[PET-OMat-S (machine-learned potential)] ordered Cd0.25Mg0.5Zn0.25O in Pm: volume = 13.4 Å3/atom
[PBE] Ti2Hf in C2/m, +1.2% uniaxial strain parallel to [001]: volume = 19.2 Å3/atom
[r2SCAN] WTi in Cmmm, +3% (010) biaxial strain: volume = 16.5 Å3/atom
[PBE] Os2P2NF in Pc: volume = 13.3 Å3/atom
[PBE] Nb2Li16N8O in R-3, -0.8% (0001) biaxial strain: volume = 9.6 Å3/atom
[SevenNet-l3i5 (machine-learned potential)] OsMoTa2 in Fm-3m, -1.5% (001) biaxial strain: volume = 16.4 Å3/atom
[PBEsol] CaPbNb2O6 in Amm2: volume = 12.7 Å3/atom
[PET-OMat-S (machine-learned potential)] CoAgTe4 in P21/c: volume = 24.7 Å3/atom